With r²SCAN+rVV10, we obtain for Ga3B2P5 in R3m a cell volume per atom of 17 Å^3/atom.